Computed values

MS1 gives the neutral point defect Ge_Sn in orthorhombic CGe3Si3Sn in Pmm2 (32-atom cell, from the pure elements) (remark: doubtful: it includes the strain energy of another functional's geometry) a defect formation enthalpy ΔHf of -0.6 eV. In the lab, undoped CdO3Sn (ilmenite, R-3) shows a band gap of 3.07 eV. PBEsol predicts that the point defect P_Sn in ilmenite CdO3Sn in R-3 (1 in 8) has a computed largest energy gap near the Fermi level of 0.911 eV and a computed energy gap between occupied and unoccupied states of 0.000 eV. r2SCAN gives the neutral point defect Pt_Si in tetragonal LaPt2SiZn in P4/nmm (30-atom cell) a mean outward relaxation of the nearest neighbours around the defect of 0.170 Å and a maximum displacement of a host atom from its unrelaxed position of 0.664 Å. HISS gives a (11-20)-oriented film of Gd2O3 (about 7 Å thick, with Ga for the outermost Gd) a computed bandgap energy of 3.9 eV.